Ba₃Ru₂P₄ in P-1 by r2SCAN meta-GGA → energy of formation -1.10 eV per atom
Tl₂Sb₂TeSe₂S in P-1 by vdW-DF-cx → energy of formation -0.25 eV per atom
WGaSi in P3₂12 by r2SCAN meta-GGA → energy of formation -0.10 eV per atom
NiSbAs in Cc by HSEsol → energy of formation -0.22 eV per atom
Zn₃BN₃ in R3m by r2SCAN meta-GGA → energy of formation -0.28 eV per atom
WCuSi2 in C2/m by r2SCAN meta-GGA → energy of formation -0.20 eV per atom
ScMo₂N₃ in P-1 by r2SCAN meta-GGA → energy of formation -1.07 eV per atom
Au₄MoTe₄ in P2₁/m by r²SCAN+rVV10 → energy of formation -0.04 eV per atom
V₂Si₂O₇ in P-1 by r²SCAN+U → energy of formation -2.81 eV per atom
CaNi₃Se₄ in Imm2 by r2SCAN meta-GGA → energy of formation -0.79 eV per atom
Co3AuO6 in P21/c, no spin by r²SCAN+U → energy of formation -0.74 eV per atom
FeInHf₂O₆ in P2₁/c by r²SCAN+U → energy of formation -2.90 eV per atom
CoAlB₃O₇(OH) in Cmce by r2SCAN meta-GGA → energy of formation -2.30 eV per atom
Eu₂Y₂Se₅ in C2/m by r2SCAN meta-GGA → energy of formation -2.23 eV per atom
RhTaO₄ in I4₁md by r2SCAN meta-GGA → energy of formation -2.19 eV per atom
InAlNbTe₅ in P-1 by r²SCAN+rVV10 → energy of formation -0.46 eV per atom
IrWO₅ in P-1 by r²SCAN+rVV10 → energy of formation -1.64 eV per atom
BiIr₂O₇ in Imm2 by r²SCAN+rVV10 → energy of formation -0.83 eV per atom
Co3NiCu6 in R3m by r2SCAN meta-GGA → energy of formation 0.04 eV per atom
Au₄ZrO₄ in P1 by r2SCAN meta-GGA → energy of formation -1.24 eV per atom
Cu₂WO₅ in C2/m by r²SCAN+U → energy of formation -1.44 eV per atom
Hf₃N₄ in Pnma by r2SCAN meta-GGA → energy of formation -1.83 eV per atom
SrSn₂Se₅ in C2/m by r2SCAN meta-GGA → energy of formation -0.88 eV per atom
orthorhombic Ca₂Sn by r2SCAN meta-GGA → energy of formation -0.77 eV per atom